DFT results

## CoNiCuAl$_3$ (P3m1), +1.6% equibiaxial strain in (11$\bar{2}$0)
r2SCAN results
λ: 0.202
electronic mean free path ℓ at 300 K: 19.06 nm

## SrMgAuAg (R3m)
MS-PBEl results
volume: 26.0 Å³ per atom

## HgHfPd (P4/nmm), fixed MgHfPd cell
HSEsol results
theoretical E$_g$: 0.00 eV

## ordered VW$_{0.5}$Mo$_{0.5}$ (Fm$\bar{3}$m)
r2SCAN results
electronic DOS in a window of about ±0.2 eV centered on the Fermi energy: 0.773 states/eV per atom
mean magnitude of the group velocity on the Fermi surface: 5.908 10⁵ m/s

## Cs2NaAuO (P4/mmm)
PBEsol results
bulk modulus B: 20 GPa

## delafossite ScCuO$_2$ (R$\bar{3}$m), +1.5% (11$\bar{2}$0) biaxial strain, out-of-plane dimension fixed
MACE-MPA-0 (machine-learned potential) results
lowest optical-branch frequency at the BZ center (negative for an imaginary mode): 119.9 cm⁻¹

## Ba$_2$SrSc (F$\bar{4}$3m)
HSE06 results
lowest optical-branch frequency at the BZ center (negative for an imaginary mode): 74.12 cm⁻¹

## Cs$_2$LiAg$_3$F$_6$ (C2)
PET-MAD-S 1.6 (machine-learned potential) results
remark: without LO-TO splitting
highest phonon wavenumber at q = 0 (without LO–TO splitting): 444 cm⁻¹